Formula & System & Method & Remark & Segregation energy at the most stable site, relative to a substitutional site in bulk Rh (negative = favorable segregation) [eV] \\
\hline
Pd at the coincidence interface of Rh(111) with Ti-terminated TiN(111) & one solute atom per 1.00 nm², matched at 16:13 surface cells, rotated by 13.9°, TiN strained by -0.4% and -0.4% & r2SCAN & not checked against measurements; an idealized interface, with no sites tried inside the TiN & -0.17 \\
Zn impurity at the Σ7 (321)[-111] symmetric tilt grain boundary of face-centered cubic Rh & Γ = 1/0.81 atoms/nm² & r2SCAN & this method missed its lab check & -0.14 \\